Computed values

| Crystal | Space group | System | Theory | Remark | Result |
|---|---|---|---|---|---|
| β-Ga2O3 | C2/m | C on O's site next to interstitial H, on the O site with 3 Ga neighbours at a mean 1.91 Å, net spin 1 μB at charge +2 and 0 μB at charge +1, in a metastable form at charge +1 | DFT (r2SCAN) | it has rearranged away from the named sites; one charge is never the lowest (negative U) | mass-weighted displacement ΔQ between charge states +2 and +1 3.03 amu^½ Å; maximum atomic displacement between charge states +2 and +1 0.54 angstrom |
| β-Si3N4 | - | point defect Ta(i), net spin 2 μB at charge +3 and 3 μB at charge +2 | HISS | - | mass-weighted displacement ΔQ between charge states +3 and +2 0.62 amu^½ Å; maximum atomic displacement between charge states +3 and +2 0.04 angstrom |
| Si | - | B(Si)–C(i) complex, net spin 0 μB at charge +1 and 1 μB at charge 0 | hybrid DFT (HSE06) | - | mass-weighted displacement ΔQ between charge states +1 and 0 5.90 amu^½ Å; maximum atomic displacement between charge states +1 and 0 0.71 angstrom |
| AlN | - | point defect P(N), net spin 1 μB at charge +3 and 0 μB at charge +2 | hybrid DFT (HSE06) | the same atoms are lower as another defect | mass-weighted displacement ΔQ between charge states +3 and +2 1.36 amu^½ Å; maximum atomic displacement between charge states +3 and +2 0.14 angstrom |
| corundum (Al2O3) | - | Ge(Al)–V(O) complex, net spin 0 μB at charge +1 and 1 μB at charge 0 | HISS | - | mass-weighted displacement ΔQ between charge states +1 and 0 1.61 amu^½ Å; maximum atomic displacement between charge states +1 and 0 0.16 angstrom |
| monoclinic HfO2 | - | Nb(Hf)–Si(Hf) complex, net spin 1 μB at charge +2 and 0 μB at charge +1 | hybrid DFT (HSE06) | the same atoms are lower as another defect | mass-weighted displacement ΔQ between charge states +2 and +1 3.25 amu^½ Å; maximum atomic displacement between charge states +2 and +1 0.26 angstrom |
| 4H-SiC | - | S(C)–V(Si) complex, on the hexagonal site of C and the quasi-cubic site of Si, net spin 1 μB at charge -1 and 0 μB at charge -2 | DD-r2SCAN | - | mass-weighted displacement ΔQ between charge states -1 and -2 0.81 amu^½ Å; maximum atomic displacement between charge states -1 and -2 0.08 angstrom |
| interstitial H near the interface of HfO2/SiO2 on Si(001) | - | 4.8 Å into the amorphous HfO2 from interface 2, the first interface of SiO2 with HfO2, bonded to 1 O at charge +1, bonded to 3 Hf at charge -1 | hybrid DFT (HSE06) | one site in one model; this method missed its lab check; includes rebonding | mass-weighted displacement ΔQ between charge states +1 and -1 9.1 amu^½ Å |